DFT results

- zinc-blende ZnTe: r²SCAN theoretical band gap 1.80 eV; vs lab value: band gap = 2.25 eV (cubic, 300 K)
- PtAg₃ (space group Pm3̄m, No. 221), uniaxial [001] strain of +1%: HISS (remark: without LO-TO splitting) top optical phonon 175 cm-1